First-principles data

CuNb4Ge3 (I4/mcm, tetragonal) / r²SCAN / density: 8.53 g/cm³ / energy above competing phases: 33 meV/atom / cohesive energy: 5.59 eV/atom / states at Fermi level: 0.42 per eV per atom
RhKGe (P4/nmm, tetragonal) / r²SCAN, from the Fermi surface / mean plasma frequency: 1.84 eV
HfCuTlSe3 (Cmcm, orthorhombic) / a calculation of effective masses (r²SCAN on HSE06's structure, without spin-orbit coupling) / hole mass in the lightest direction: 0.24 mₑ / holes' distance to the next band at their edge: 0.32 eV / electrons' least distance to the next band, among the states near their edge: 0.00 eV / holes' least distance to the next band, among the states near their edge: 0.25 eV / mean mass of the heavier carrier in r2SCAN: 0.63 mₑ
Ag2Pd2Lu3La2 (I4/mmm, tetragonal) / PBEsol / formation energy: -0.51 eV per atom